{"compound": "InTiF5", "space_group": "#44", "method": "HSE", "remark": "doubtful", "electron band mass [m_0]": 3.17}
{"compound": "Ti3Mo", "space_group": "#225", "method": "AM05", "average DOS within approximately ±0.4 eV of the Fermi level [states/eV per atom]": 1.841, "largest atomic spin magnetic moment [Bohr magnetons]": 0.002}
{"compound": "La6Sb3As2Te", "space_group": "#12", "method": "r²SCAN", "average DOS within approximately ±0.4 eV of the Fermi level [states/eV per atom]": 0.250}
{"compound": "CePd2In", "space_group": "P63/mmc", "system": "(10-10) surface, 11.9 Å film", "method": "GGA-PBEsol", "remark": "doubtful", "magnetic moment per atom [Bohr magnetons per atom]": 0.0}
{"compound": "Mg3Y3Pt2Al(10-10) surface", "space_group": "#189", "system": "12.9 Å thick layer", "method": "HSE", "theoretical band gap [eV]": 0.0}
{"compound": "BaMg3(110) surface", "space_group": "#225", "system": "16.5 Å thick layer", "method": "vdW-DF-cx", "average DOS within approximately ±0.2 eV of the Fermi level [states/eV per atom]": 0.726}
{"compound": "Sr4Zn", "space_group": "#139", "system": "lithium-on-zinc substitution, site fraction 1/5", "method": "HISS", "average DOS within approximately ±0.4 eV of the Fermi level [states/eV per atom]": 0.923}
{"compound": "RbSr2BiO5", "space_group": "Immm", "system": "(100) surface, 6.3 Å film", "method": "HSE", "surface formation energy [J m-2]": 0.7}
{"compound": "ThAsS(100) surface", "space_group": "#129", "system": "7.9 Å thick layer", "method": "GGA-PBEsol", "surface formation energy [J m-2]": 1.1}
{"compound": "AgCu2Al2In2", "space_group": "Amm2", "method": "PET-OMat-S (machine-learned potential)", "E_form [eV/atom]": 0.1}
{"compound": "TaWMo(100) surface", "space_group": "#107", "system": "12.7 Å thick layer", "method": "HSE", "average DOS within approximately ±0.2 eV of the Fermi level [states/eV per atom]": 0.616}
{"compound": "YRu2Ga2B", "space_group": "#123", "system": "copper-on-ruthenium substitution, site fraction 1/8", "method": "r²SCAN+rVV10", "average DOS within approximately ±0.4 eV of the Fermi level [states/eV per atom]": 0.380}
{"compound": "WAl5", "space_group": "#182", "method": "LDA", "average DOS within approximately ±0.4 eV of the Fermi level [states/eV per atom]": 0.188}
{"compound": "ZrS2Br2", "space_group": "#2", "method": "HSE06+D3(BJ)", "theoretical band gap [eV]": 2.3}
{"compound": "LiBrF4", "space_group": "#82", "method": "SevenNet-l3i5 (machine-learned potential)", "isotropic shear modulus μ (Hill approximation) [GPa]": 4.66, "E_VRH [GPa]": 10.84, "stiffness matrix element C11 [GPa]": 19.05, "stiffness matrix element C12 [GPa]": -7.77, "stiffness matrix element C13 [GPa]": 2.34, "stiffness matrix element C33 [GPa]": 18.52}
{"compound": "Cs2Bi2O5", "space_group": "#1", "method": "DD-r²SCANH", "theoretical band gap [eV]": 3.0}
{"compound": "V3Ru(001) surface", "space_group": "#63", "system": "6.3 Å thick layer", "method": "WC", "remark": "doubtful: it includes the strain energy of another functional's geometry", "surface formation energy [J m-2]": 3.3}
{"compound": "Mg3Au2Zn", "space_group": "#123", "system": "mercury-on-gold substitution, site fraction 1/16", "method": "optB88-vdW", "average DOS within approximately ±0.4 eV of the Fermi level [states/eV per atom]": 0.285}
{"compound": "Tl2O (thallium(I) oxide)", "space_group": "#166", "system": "2D slab, 2-layer-thick film", "method": "LDA", "valence band maximum below the vacuum level [eV]": 4.9}
{"compound": "RhNi2Te6", "space_group": "#162", "method": "r²SCAN+rVV10", "average DOS within approximately ±0.2 eV of the Fermi level [states/eV per atom]": 0.381}
{"compound": "VCr8(100) surface", "space_group": "#139", "system": "17.0 Å thick layer", "method": "GGA-PBEsol", "remark": "doubtful: a missing or small moment may come from starting with too little spin, or none", "average DOS within approximately ±0.2 eV of the Fermi level [states/eV per atom]": 0.885}
{"compound": "Ca2AgAu3Ge2S8", "space_group": "P2", "method": "BLYP", "remark": "doubtful: it includes the strain energy of another functional's geometry", "mixing enthalpy with respect to I222 CaAg2GeS4 and I222 CaAu2GeS4 [meV atom⁻¹]": 3.280}
{"compound": "Cd9Se3Te5S", "space_group": "#157", "system": "pair in the close arrangement", "method": "GGA-PBEsol", "pair interaction energy E_int (negative values indicate attraction) [eV]": 0.111}
{"compound": "Pd2SeS3", "space_group": "#7", "system": "2D slab, 1L", "method": "r²SCAN+rVV10", "valence band maximum below the vacuum level [eV]": 5.5}
{"compound": "Hf4Ta11NbC12", "space_group": "R3m", "method": "OFR2", "average DOS within approximately ±0.4 eV of the Fermi level [states/eV per atom]": 0.409}
{"compound": "BaPtSi3", "space_group": "I4mm", "system": "Au substituting for Pt, 1 in 5", "method": "r²SCAN+rVV10", "average DOS within approximately ±0.4 eV of the Fermi level [states/eV per atom]": 0.304}
{"compound": "Co3In2O8", "space_group": "#12", "method": "HSE", "average DOS within approximately ±0.4 eV of the Fermi level [states/eV per atom]": 0.035, "spin polarization near EF [%]": -98.77, "largest atomic spin magnetic moment [Bohr magnetons]": 0.293}
{"compound": "CaY3", "space_group": "P-6m2", "system": "(11-20) surface, 5.4 Å film", "method": "r²SCAN", "average DOS within approximately ±0.2 eV of the Fermi level [states/eV per atom]": 1.910}
{"compound": "SrAg2SbAs(100) surface", "space_group": "#129", "system": "4.6 Å thick layer", "method": "r²SCAN", "remark": "doubtful", "average DOS within approximately ±0.2 eV of the Fermi level [states/eV per atom]": 0.502}
{"compound": "Ti2GeO6", "space_group": "#136", "system": "bismuth-on-titanium substitution, site fraction 1/8", "method": "HLE17", "remark": "doubtful", "total spin magnetic moment of the cell [Bohr magnetons]": 0.333, "largest atomic spin magnetic moment [Bohr magnetons]": 0.065}
{"compound": "Zn7Ga3", "space_group": "#2", "method": "GGA-PBEsol", "E_form [eV/atom]": 0.0}
{"compound": "K2VBr6(110) surface", "space_group": "#12", "system": "11.7 Å thick layer", "method": "HSE", "surface formation energy [J m-2]": 0.0}